r2SCAN run on a Ga vacancy with added H near the interface of amorphous HfO2 on amorphous InGa3Zn2O8, 3.0 Å into the amorphous InGa3Zn2O8 from interface 1 (remark: one site in one model; a metastable level in HSE06; the glass itself may hold the carrier; includes a wider rearrangement of the stack; the same calculation in HSE06 missed its lab check) finished: transition level above valence band of amorphous InGa3Zn2O8 (0/-1) = 1.52 eV, transition level above valence band of amorphous InGa3Zn2O8 (-1/-2) = 0.50 eV